DFT results

| Compound | Symmetry | System | Method | Remark | Result | observed |
|---|---|---|---|---|---|---|
| Mn2FePtNi2 | P4mm | - | LDA+SOC | - | density of states N(E) averaged over approximately E$_{F}$ ± 0.2 eV 1.090 states/eV per atom; maximum atom-resolved spin moment 3.258 μ_B; largest single-atom μ$_{orb}$ (magnitude) 0.063 μ_B | - |
| cubic LaN$_{2}$ | Fm$\bar{3}$m, No. 225 | - | rMS-RPBEl | - | density of states N(E) averaged over approximately E$_{F}$ ± 0.2 eV 1.396 states/eV per atom; avg. Fermi velocity v$_{F}$ 3.098 10⁵ m/s | - |
| monoclinic ScIn$_{4}$ | P2$_{1}$/m, No. 11 | - | DFT-HSE06 | - | density of states N(E) averaged over approximately E$_{F}$ ± 0.2 eV 0.379 states/eV per atom | - |
| tetragonal TiRhCoTl | I$\bar{4}$m2, No. 119 | on the lattice of TiRhCoCd | DFT-PBEsol | - | density of states N(E) averaged over approximately E$_{F}$ ± 0.2 eV 0.602 states/eV per atom; avg. Fermi velocity v$_{F}$ 2.863 10⁵ m/s; spin polarization around the Fermi energy 38.45 %; VRH shear modulus G 45.23 GPa; Young's modulus (Voigt–Reuss–Hill average) 127.3 GPa; maximum atom-resolved spin moment 0.816 μ_B | - |
| Ni2Cu | P-3m1 | +1.5% biaxial strain in the (0001) plane, other dimensions held | revTPSS | - | density of states N(E) averaged over approximately E$_{F}$ ± 0.2 eV 1.268 states/eV per atom; avg. Fermi velocity v$_{F}$ 2.627 10⁵ m/s; spin polarization around the Fermi energy -69.86 %; maximum atom-resolved spin moment 0.510 μ_B; strain energy E$_{s}$ 5.962 meV per atom; avg. in-plane stress (+ = tension) 7.134 GPa | - |
| fcc Ti | - | - | DFT (LDA) | - | density of states N(E) averaged over approximately E$_{F}$ ± 0.2 eV 1.586 states/eV per atom; avg. Fermi velocity v$_{F}$ 3.772 10⁵ m/s; VRH shear modulus G 35.48 GPa; Young's modulus (Voigt–Reuss–Hill average) 97.13 GPa; C$_{11}$ 147.6 GPa; C$_{12}$ 111.2 GPa | Ti (P63/mmc): shear modulus = 44.8 GPa (polycrystal, 298 K), Young's modulus = 110 GPa (approximate) |
| trigonal TiRu$_{2}$MoN$_{4}$ | P$\bar{3}$m1, No. 164 | - | TASK | - | density of states N(E) averaged over approximately E$_{F}$ ± 0.2 eV 0.778 states/eV per atom | - |
| B2 IrAl | Pm-3m | - | DFT (LDA) | doubtful: the average over energy may be far from the value at the Fermi level itself, and can even change the other way | density of states N(E) averaged over approximately E$_{F}$ ± 0.2 eV 0.337 states/eV per atom | - |